{"compound": "GeHf2O6", "space_group": "C2, monoclinic", "system": "+3.6% biaxial strain parallel to (100), zero out-of-plane strain", "method": "PBE", "mean NN distance [Å]": 1.849, "shortest center-to-vertex distance in the O coordination polyhedron [Å]": 1.764, "distance from oxygen to the furthest atom in its first coordination sphere [Å]": 1.966}
{"compound": "MoO5Zr", "space_group": "Pm, monoclinic", "system": "+1% biaxial strain parallel to (010), zero out-of-plane strain", "method": "PBE", "mean NN distance [Å]": 1.894, "shortest center-to-vertex distance in the Mo coordination polyhedron [Å]": 1.776, "distance from molybdenum to the furthest atom in its first coordination sphere [Å]": 2.266}
{"compound": "Al2LaLuO6", "space_group": "R3, rhombohedral", "system": "+1% biaxial strain parallel to (0001), zero out-of-plane strain", "method": "PBE", "mean NN distance [Å]": 2.001, "shortest center-to-vertex distance in the Al coordination polyhedron [Å]": 1.914, "distance from aluminum to the furthest atom in its first coordination sphere [Å]": 1.976}
{"compound": "Cu2S2Se2W", "system": "2D sheet, +1.6% equibiaxial in-plane strain", "method": "PBE", "mean NN distance [Å]": 2.308, "z_max − z_min of the atomic positions [Å]": 2.683, "shortest center-to-vertex distance in the Se coordination polyhedron [Å]": 2.382, "distance from selenium to the furthest atom in its first coordination sphere [Å]": 2.477}
{"compound": "GeO8Si2Sn", "space_group": "C2, monoclinic", "system": "+2% biaxial strain parallel to (010), zero out-of-plane strain", "method": "r2SCAN", "mean NN distance [Å]": 1.660, "shortest center-to-vertex distance in the Si coordination polyhedron [Å]": 1.623, "distance from silicon to the furthest atom in its first coordination sphere [Å]": 1.627}
{"compound": "BiSbSe3", "system": "sheet, +4.8% biaxial strain in its plane", "method": "PBEsol", "mean NN distance [Å]": 2.866, "z_max − z_min of the atomic positions [Å]": 6.585, "shortest center-to-vertex distance in the Bi coordination polyhedron [Å]": 2.892, "distance from bismuth to the furthest atom in its first coordination sphere [Å]": 3.066}
{"compound": "Pt4S10Ta", "space_group": "C2/m, monoclinic", "system": "-3% biaxial strain parallel to (100), zero out-of-plane strain", "method": "PBE+D3(BJ)", "mean NN distance [Å]": 2.382, "shortest center-to-vertex distance in the S coordination polyhedron [Å]": 2.360, "distance from sulfur to the furthest atom in its first coordination sphere [Å]": 2.469}
{"compound": "Pb2W", "space_group": "P6422, hexagonal", "system": "at the lattice parameters of WSn2", "method": "PBE", "mean NN distance [Å]": 2.921, "avg. NN distance at the Pb site (10 neighbors) [Å]": 2.991}